| Compound | Symmetry | Theory | Net moment [μB/atom] |
|---|---|---|---|
| cubic In2 O7 Ti2 | Fd-3m | r2SCAN+U | 0.00 |